First-principles data

Formula & Case & Method & Remark & Result \\
\hline
Sb_Si at the coincidence-site-lattice interface between Si-terminated CoSi$_{2}$(111) and bilayer graphene & substituting on the most compressed Si site, one solute atom per 1.10 nm², matched at 3:7 surface cells, rotated by 10.9°, graphene strained by 0.1% and 0.1% & r2SCAN+rVV10 & not checked against measurements; an idealized interface, with no sites tried inside the graphene & ΔE$_{seg}$ from a substitutional site in bulk CoSi$_{2}$ (negative = attractive) 0.00 eV \\
B substituting for Si at the coincidence interface of Si-terminated CoSi2(111) with Ti(0001) & one solute atom per 0.86 nm², matched at 7:12 surface cells, rotated by 10.9°, Ti strained by -2.2% and -2.2% & DFT-r2SCAN & not checked against measurements; an idealized interface, with no sites tried inside the Ti; the partner has distorted; may depend strongly on the coverage; the host has moments that may be an artifact; the interface was relaxed in a higher electronic state & solute segregation energy to the energetically preferred site from a substitutional site in bulk CoSi$_{2}$ (negative if bound) -1.66 eV \\